Relaxed structures from a DFT study of Ga on P's site at the P core of the 90° Shockley partial in InP (F-43m)

They can include metastable forms and reference structures, such as a clean host or a free molecule. Learned potentials proposed many of the starting structures, and made any amorphous part.

The defect in the dipole's cell (GaIn288P287, charge -1, net moment 1 μB), relaxed in r2SCAN:
576
Lattice="20.4103 -20.5032 0.021 22.9027 20.5032 -0.0398 0 0 16.707" pbc="T T T"
P 11.415 -10.675 0.023
P 21.133 -7.264 0.002
P 28.311 -7.254 -0.003
In 8.951 -6.368 0.016
In 23.542 -6.398 -0.001
In 30.711 -6.403 0.015
P 37.704 -3.934 0.005
P 8.851 -3.813 0.015
P 23.681 -3.84 -0.002
P 30.799 -3.841 0
In 3.967 -2.978 0.006
In 18.924 -2.989 -0.004
In 1.113 0.428 0.004
In 8.185 0.408 0.034
P 36.878 2.935 0.002
P 22.071 2.987 -0.013
In 17.375 3.899 -0.008
In 24.491 3.86 -0.016
In 39.287 3.851 -0.021
P 31.879 6.347 0.033
P 17.442 6.443 0
P 24.6 6.418 -0.009
In 34.301 7.239 -0.009
In 19.833 7.281 -0.009
In 27.023 7.262 -0.005
P 19.843 9.831 -0.002
P 27.054 9.825 -0.008
In 15.04 10.634 0.022
In 22.239 10.693 -0.013
In 29.475 10.68 0.003
P 29.441 13.244 -0.016
P 22.185 13.25 -0.018
In 17.396 14.026 -0.006
In 24.589 14.105 -0.022
In 19.648 17.492 -0.024
P 3.538 -0.44 0.067
In 31.863 3.756 0.08
P 15.007 13.183 0.074
In 14.538 0.595 0.193
In 33.209 -3.038 0.262
P 34.025 -0.605 0.996
In 12.05 0.599 1.461
P 36.092 -0.638 1.819
P 12.75 -3.721 1.928
In 12.671 -6.299 2.03
P 30.044 -0.483 2.002
In 25.339 0.451 2.013
P 11.422 3.043 2.011
In 6.755 3.899 2.031
In 13.784 3.945 2.044
In 9.065 7.287 2.027
P 17.628 -17.506 2.096
In 20.036 -16.646 2.099
P 19.915 -14.092 2.094
P 27.083 -14.057 2.065
In 15.025 -13.271 2.1
In 22.321 -13.238 2.091
P 15.034 -10.69 2.094
P 22.288 -10.682 2.087
P 29.449 -10.675 2.074
In 31.859 -9.89 2.082
In 10.214 -9.767 2.115
In 17.461 -9.826 2.095
In 24.687 -9.816 2.086
P 31.847 -7.354 2.084
P 17.513 -7.26 2.099
P 24.724 -7.262 2.084
P 10.23 -7.179 2.103
In 19.94 -6.406 2.092
In 27.125 -6.412 2.08
P 27.232 -3.856 2.071
P 5.225 -3.816 2.106
P 20.089 -3.846 2.098
In 36.538 -3.159 2.122
In 22.513 -2.969 2.082
In 29.631 -3.024 2.083
In 7.647 -2.913 2.141
In 15.275 -2.93 2.057
P 15.896 -0.442 2.114
P 22.907 -0.427 2.07
In 4.787 0.433 2.132
In 18.269 0.423 2.104
In 40.879 0.451 2.06
P 4.392 2.979 2.072
P 18.505 2.98 2.079
P 25.699 2.996 2.068
In 35.538 3.71 2.085
In 28.16 3.827 2.071
In 20.898 3.852 2.08
P 35.505 6.312 2.071
P 21.005 6.409 2.081
P 28.239 6.396 2.083
P 13.839 6.479 2.076
In 30.677 7.234 2.124
In 16.244 7.265 2.087
In 23.406 7.279 2.08
P 16.245 9.81 2.105
P 23.438 9.839 2.079
P 30.705 9.819 2.094
In 18.638 10.659 2.089
In 25.849 10.697 2.079
P 18.591 13.21 2.091
P 25.814 13.259 2.07
In 20.975 14.083 2.076
In 28.23 14.127 2.075
P 20.849 16.638 2.063
In 23.234 17.509 2.053
P 22.867 20.057 2.057
In 34.229 -6.531 2.212
P 33.024 2.886 2.238
P 7.24 -0.375 2.252
P 34.175 -3.997 2.385
In 32.357 0.412 2.657
P 12.311 -0.419 3.85
In 28.83 0.424 4.038
In 37.131 0.427 4.022
In 11.641 -2.884 4.087
P 26.436 -0.434 4.132
P 39.603 -0.439 4.077
P 14.919 2.973 4.117
P 7.873 3.107 4.142
In 39.29 3.84 4.137
In 10.264 3.942 4.111
P 10.255 6.484 4.117
P 24.446 16.647 4.146
In 19.654 17.523 4.141
P 21.231 -17.517 4.186
In 23.63 -16.658 4.186
P 16.278 -14.103 4.182
P 23.508 -14.104 4.18
In 18.697 -13.246 4.181
In 25.902 -13.247 4.172
P 11.419 -10.682 4.195
P 18.678 -10.686 4.178
P 25.855 -10.695 4.173
In 28.252 -9.865 4.167
In 13.832 -9.77 4.173
In 21.091 -9.829 4.176
P 21.141 -7.271 4.174
P 28.25 -7.325 4.171
P 13.858 -7.185 4.152
In 30.664 -6.585 4.179
In 16.308 -6.367 4.183
In 23.547 -6.4 4.169
In 9.03 -6.237 4.194
P 30.64 -4.064 4.159
P 37.725 -3.92 4.218
P 16.424 -3.803 4.19
P 23.687 -3.844 4.165
P 9.065 -3.631 4.199
In 3.945 -2.99 4.187
In 18.89 -2.967 4.179
In 26.095 -2.981 4.157
P 3.55 -0.447 4.179
P 19.338 -0.434 4.238
In 1.149 0.436 4.162
In 14.706 0.401 4.19
In 21.763 0.439 4.184
P 29.351 2.949 4.183
P 22.08 2.989 4.166
P 36.857 2.97 4.155
In 17.309 3.828 4.158
In 24.499 3.862 4.156
P 17.408 6.387 4.172
P 24.613 6.425 4.164
P 31.876 6.352 4.239
In 19.803 7.247 4.168
In 34.308 7.232 4.164
In 12.653 7.292 4.165
In 27.034 7.283 4.166
P 12.641 9.831 4.169
P 19.83 9.802 4.172
P 27.079 9.853 4.164
In 15.051 10.614 4.203
In 22.225 10.675 4.168
In 29.502 10.733 4.172
P 22.18 13.232 4.163
P 29.509 13.315 4.158
In 17.403 14.032 4.19
In 24.581 14.092 4.158
In 31.848 3.769 4.323
P 15.031 13.151 4.251
In 8.359 0.589 4.382
In 32.932 -3.123 4.464
P 32.246 -0.638 5.126
In 10.844 0.59 5.652
P 30.17 -0.629 5.955
P 36.141 -0.503 6.144
In 29.588 -3.124 6.238
In 40.838 0.435 6.165
In 25.345 0.461 6.244
P 11.429 3.039 6.174
In 20.884 3.841 6.248
In 13.819 3.859 6.22
In 28.129 3.853 6.246
P 13.833 6.415 6.235
In 9.066 7.28 6.219
P 25.805 13.243 6.245
In 20.979 14.091 6.249
In 28.22 14.104 6.241
P 20.848 16.649 6.231
In 23.233 17.523 6.232
P 22.866 20.073 6.205
P 17.605 -17.516 6.269
In 20.02 -16.66 6.272
P 19.904 -14.102 6.272
P 27.082 -14.063 6.274
In 15.069 -13.225 6.271
In 22.312 -13.249 6.269
P 15.052 -10.657 6.257
P 22.278 -10.69 6.267
P 29.45 -10.677 6.258
In 31.855 -9.873 6.284
In 10.216 -9.768 6.281
In 17.478 -9.815 6.265
In 24.677 -9.826 6.258
P 17.529 -7.255 6.256
P 24.708 -7.273 6.261
P 31.845 -7.335 6.293
P 10.23 -7.18 6.279
In 19.953 -6.404 6.261
In 27.111 -6.443 6.263
In 12.669 -6.301 6.264
P 27.191 -3.891 6.26
P 5.205 -3.846 6.266
P 20.102 -3.849 6.253
P 12.737 -3.717 6.269
In 22.526 -2.975 6.255
In 36.512 -3.049 6.274
In 7.615 -2.921 6.266
In 15.241 -2.913 6.3
P 6.995 -0.433 6.317
P 22.937 -0.436 6.259
In 4.629 0.426 6.303
In 18.1 0.433 6.308
P 4.382 2.984 6.261
P 18.478 2.977 6.253
P 25.684 3.007 6.252
In 35.64 3.838 6.282
In 6.756 3.89 6.258
P 20.997 6.402 6.256
P 28.23 6.416 6.26
P 35.556 6.402 6.256
In 16.231 7.239 6.263
In 23.401 7.269 6.251
In 30.662 7.267 6.303
P 16.246 9.785 6.284
P 23.434 9.828 6.255
P 30.7 9.842 6.268
In 18.639 10.641 6.263
In 25.846 10.683 6.253
P 18.603 13.19 6.266
In 34.239 -6.53 6.352
P 15.642 -0.375 6.416
P 33.221 2.936 6.416
P 34.195 -3.989 6.46
In 33.85 0.457 6.808
P 10.575 -0.436 8.027
In 29.116 0.428 8.206
In 37.358 0.399 8.187
In 25.894 -13.198 8.346
P 25.873 -10.649 8.348
In 28.277 -9.814 8.343
P 13.892 -7.231 8.328
In 16.332 -6.397 8.349
P 37.705 -3.934 8.346
P 16.479 -3.843 8.344
P 23.691 -3.837 8.347
In 18.924 -2.987 8.348
In 26.1 -2.956 8.343
In 11.269 -2.904 8.261
P 19.346 -0.452 8.34
P 39.751 -0.454 8.289
P 26.619 -0.428 8.256
In 21.748 0.442 8.322
P 7.932 2.983 8.324
P 22.067 2.99 8.34
P 29.391 2.975 8.306
P 14.997 3.108 8.334
In 10.291 3.896 8.275
In 17.374 3.9 8.347
In 24.487 3.866 8.339
In 39.289 3.85 8.33
P 10.253 6.443 8.3
P 24.598 6.422 8.345
In 34.304 7.249 8.348
In 12.654 7.252 8.323
In 19.832 7.28 8.348
P 12.646 9.793 8.337
P 27.054 9.827 8.347
In 22.239 10.693 8.344
P 22.188 13.25 8.341
P 29.441 13.246 8.34
In 17.397 14.023 8.345
In 24.591 14.105 8.335
P 24.462 16.661 8.321
In 19.646 17.494 8.323
P 21.219 -17.52 8.363
In 23.615 -16.656 8.365
P 16.28 -14.092 8.364
P 23.511 -14.097 8.358
In 18.699 -13.238 8.362
P 11.416 -10.668 8.376
P 18.675 -10.677 8.359
In 13.841 -9.801 8.353
In 21.09 -9.822 8.356
P 21.137 -7.262 8.355
P 28.304 -7.261 8.352
In 8.952 -6.367 8.371
In 23.547 -6.396 8.352
In 30.706 -6.424 8.371
P 30.782 -3.863 8.362
P 8.852 -3.812 8.37
In 3.97 -2.978 8.363
P 3.54 -0.44 8.425
In 1.117 0.429 8.366
In 8.187 0.407 8.389
P 36.879 2.935 8.353
P 17.44 6.443 8.355
P 31.881 6.36 8.383
In 27.021 7.265 8.353
P 19.844 9.83 8.357
In 15.046 10.612 8.371
In 29.474 10.683 8.361
P 15.017 13.156 8.414
In 31.874 3.775 8.459
In 33.189 -3.081 8.613
In 14.536 0.596 8.55
P 33.927 -0.617 9.22
In 12.05 0.599 9.818
P 35.991 -0.636 10.099
P 12.751 -3.72 10.282
In 25.356 0.448 10.332
P 17.624 -17.507 10.448
P 19.912 -14.094 10.448
P 27.082 -14.058 10.419
In 22.318 -13.24 10.445
P 15.036 -10.687 10.447
P 22.286 -10.683 10.441
P 29.446 -10.677 10.428
In 31.854 -9.894 10.439
In 17.462 -9.825 10.449
In 24.686 -9.817 10.441
P 31.84 -7.357 10.445
P 24.721 -7.264 10.438
In 19.942 -6.405 10.445
In 27.121 -6.413 10.436
In 12.671 -6.299 10.384
P 27.227 -3.86 10.428
P 20.092 -3.845 10.448
In 36.522 -3.144 10.446
In 22.517 -2.969 10.431
In 29.62 -3.01 10.444
In 15.276 -2.929 10.411
P 30.057 -0.488 10.35
P 22.918 -0.427 10.403
In 40.848 0.446 10.403
P 4.392 2.978 10.427
P 11.421 3.042 10.367
P 18.504 2.981 10.434
P 25.707 2.994 10.411
In 35.52 3.719 10.43
In 28.171 3.819 10.426
In 6.754 3.899 10.385
In 13.784 3.945 10.399
In 20.898 3.851 10.435
P 35.51 6.32 10.422
P 21.005 6.409 10.437
P 28.244 6.39 10.431
P 13.839 6.479 10.433
In 9.063 7.285 10.381
In 16.245 7.263 10.444
In 23.407 7.278 10.437
P 23.438 9.838 10.435
P 30.707 9.817 10.447
In 18.636 10.662 10.444
In 25.849 10.696 10.435
P 18.588 13.213 10.446
P 25.815 13.258 10.427
In 20.972 14.087 10.43
In 28.23 14.126 10.432
P 20.842 16.642 10.414
In 23.228 17.512 10.406
P 22.845 20.058 10.405
In 20.033 -16.648 10.452
In 15.027 -13.267 10.454
In 10.215 -9.766 10.471
P 17.515 -7.258 10.452
P 10.231 -7.178 10.457
In 34.235 -6.577 10.547
P 5.226 -3.816 10.463
In 7.648 -2.914 10.497
P 15.897 -0.442 10.468
In 4.789 0.432 10.489
In 18.27 0.424 10.459
In 30.682 7.231 10.483
P 16.245 9.808 10.464
P 7.242 -0.375 10.608
P 33.042 2.862 10.566
P 34.19 -4.05 10.7
In 32.418 0.342 11.072
P 12.313 -0.419 12.207
In 11.643 -2.885 12.442
P 39.56 -0.437 12.414
In 28.803 0.413 12.387
In 37.063 0.42 12.37
P 21.229 -17.518 12.538
In 23.628 -16.658 12.539
P 16.274 -14.108 12.536
P 23.508 -14.103 12.533
In 18.693 -13.25 12.534
In 25.903 -13.244 12.525
P 11.42 -10.685 12.549
P 18.675 -10.689 12.532
P 25.858 -10.692 12.527
In 28.255 -9.857 12.521
In 13.832 -9.771 12.527
In 21.089 -9.832 12.53
P 21.137 -7.274 12.527
P 28.255 -7.315 12.527
P 13.859 -7.185 12.505
In 30.664 -6.545 12.533
In 16.309 -6.367 12.536
In 23.543 -6.402 12.524
In 9.031 -6.239 12.548
P 30.657 -4.02 12.524
P 16.426 -3.803 12.543
P 23.68 -3.848 12.517
In 3.941 -2.989 12.54
In 18.894 -2.967 12.53
In 26.086 -2.979 12.513
P 3.542 -0.446 12.53
P 26.403 -0.435 12.462
In 1.138 0.434 12.508
In 14.709 0.4 12.545
In 21.779 0.435 12.528
P 29.361 2.94 12.529
P 14.92 2.973 12.471
P 22.086 2.986 12.516
P 36.84 2.969 12.499
P 7.874 3.108 12.496
In 17.309 3.829 12.514
In 39.277 3.832 12.487
In 10.264 3.944 12.465
In 24.508 3.852 12.506
P 17.408 6.388 12.53
P 24.618 6.417 12.516
P 10.255 6.486 12.472
In 19.803 7.248 12.524
In 34.305 7.227 12.519
In 12.652 7.294 12.52
In 27.039 7.275 12.518
P 12.64 9.834 12.524
P 19.829 9.804 12.527
P 27.082 9.847 12.517
In 22.224 10.676 12.523
In 29.505 10.728 12.527
P 22.176 13.234 12.517
P 29.511 13.311 12.513
In 17.393 14.049 12.538
In 24.578 14.093 12.512
P 24.441 16.648 12.498
In 19.637 17.529 12.488
P 37.704 -3.902 12.557
P 9.066 -3.632 12.554
P 19.349 -0.435 12.587
P 31.882 6.331 12.587
In 15.051 10.616 12.562
P 15.027 13.154 12.61
In 32.994 -3.099 12.739
In 8.361 0.59 12.736
In 31.876 3.734 12.668
Ga 32.201 -0.588 13.602
In 10.844 0.591 14.006
P 29.973 -0.591 14.395
In 40.818 0.43 14.504
P 11.43 3.041 14.529
P 22.854 20.074 14.55
P 17.596 -17.519 14.62
In 20.013 -16.664 14.623
P 19.901 -14.105 14.625
P 27.083 -14.06 14.627
In 22.309 -13.252 14.623
In 15.066 -13.227 14.624
P 15.052 -10.658 14.611
P 22.275 -10.694 14.621
P 29.452 -10.67 14.611
In 31.854 -9.857 14.635
In 10.217 -9.772 14.635
In 17.477 -9.816 14.618
In 24.674 -9.829 14.612
P 17.527 -7.257 14.61
P 24.701 -7.278 14.616
P 31.846 -7.317 14.642
P 10.231 -7.183 14.633
In 19.951 -6.405 14.614
In 27.102 -6.446 14.618
In 12.669 -6.302 14.618
P 20.099 -3.851 14.607
P 27.176 -3.902 14.615
P 5.204 -3.846 14.618
P 12.739 -3.718 14.623
In 29.56 -3.084 14.602
In 22.523 -2.978 14.609
In 36.524 -3.029 14.639
In 7.614 -2.921 14.619
P 36.192 -0.489 14.555
P 22.936 -0.44 14.613
In 25.346 0.455 14.595
P 4.383 2.985 14.613
P 18.482 2.975 14.606
P 25.691 3 14.604
In 20.89 3.837 14.6
In 28.139 3.844 14.592
In 35.62 3.825 14.633
In 6.756 3.892 14.612
In 13.82 3.86 14.574
P 13.834 6.417 14.589
P 21.001 6.399 14.609
P 28.235 6.409 14.613
P 35.557 6.395 14.609
In 16.23 7.245 14.62
In 9.067 7.286 14.573
In 23.406 7.264 14.602
In 30.67 7.252 14.65
P 16.243 9.794 14.646
P 23.435 9.825 14.607
P 30.702 9.832 14.621
In 18.635 10.649 14.615
In 25.847 10.68 14.604
P 18.594 13.199 14.615
P 25.804 13.241 14.597
In 20.972 14.095 14.601
In 28.219 14.103 14.594
P 20.836 16.653 14.58
In 23.223 17.524 14.582
In 34.237 -6.502 14.708
In 15.244 -2.914 14.653
P 6.993 -0.433 14.669
In 4.626 0.427 14.652
In 18.11 0.43 14.66
P 34.197 -3.955 14.804
P 15.65 -0.376 14.769
P 33.225 2.902 14.774
In 33.859 0.359 15.281
P 10.573 -0.436 16.38
In 11.269 -2.905 16.613
In 29.035 0.428 16.56
In 37.409 0.407 16.577
In 10.291 3.899 16.627
P 21.218 -17.52 16.713
In 23.614 -16.656 16.717
P 16.28 -14.091 16.717
P 23.512 -14.096 16.711
In 18.699 -13.239 16.716
In 25.896 -13.196 16.7
P 18.674 -10.678 16.712
P 25.876 -10.647 16.702
In 13.839 -9.805 16.706
In 21.088 -9.824 16.709
In 28.281 -9.807 16.697
P 13.891 -7.234 16.682
In 16.331 -6.398 16.703
P 16.479 -3.845 16.698
In 26.088 -2.958 16.696
P 19.352 -0.455 16.696
P 39.791 -0.455 16.658
P 26.563 -0.426 16.651
In 21.755 0.439 16.681
P 7.932 2.984 16.676
P 29.372 2.97 16.674
P 14.999 3.108 16.686
P 10.254 6.447 16.652
In 12.655 7.256 16.675
P 12.647 9.799 16.685
P 24.459 16.661 16.669
